First-principles data

[r2SCAN+rVV10] CsRbPa2S6 (P4/mmm): magnetic moment = 0.00 μB per atom
[r2SCAN+rVV10] TlBe2F5 (R3, no. 146): magnetic moment = 0.00 μB per atom
[r2SCAN+U] AgNiF3 (C2/m, no. 12): magnetic moment = 0.00 μB per atom
[r2SCAN+U+rVV10] TiVBr6 (C2, no. 5) (remark: the magnetic order is undecided): magnetic moment = 0.38 μB per atom